* B2 CaPd(110) surface, 12.3 Å film: r2SCAN-L (remark: doubtful: it includes the strain energy of another functional's geometry) surface energy per unit area 0.75 J m-2
* InAl2As2Sb (I-4m2), (100) surface, 10.6 Å film: LDA (remark: doubtful: it includes the strain energy of another functional's geometry) surface energy per unit area 0.74 J m-2
* Hf3Ti2In (Cmmm), (010) surface, 6.6 Å film: PET-OMAD-S (machine-learned potential) surface energy per unit area 2.04 J m-2
* CoFe(110) surface (Pm-3m, No. 221), 9.9 Å film: LDA surface energy per unit area 2.83 J m-2
* In3Al2PSb4 (R3m), (11-20) surface, 6.6 Å film: r2SCAN+D4+SOC (remark: doubtful: it includes the strain energy of another functional's geometry) surface energy per unit area 0.63 J m-2
* Hf3Fe2In(101) surface (P4/mmm, No. 123), 11.7 Å film: mBEEF (remark: doubtful: it includes the strain energy of another functional's geometry) surface energy per unit area 2.00 J m-2
* SrHfPt(100) surface (P4/nmm, No. 129), 7.0 Å film: HSE06 (remark: doubtful: it includes the strain energy of another functional's geometry) surface energy per unit area 1.14 J m-2
* CoPtSi2(001) surface (P21, No. 4), 4.7 Å film: MACE-MPA-0 (machine-learned potential) surface energy per unit area 0.81 J m-2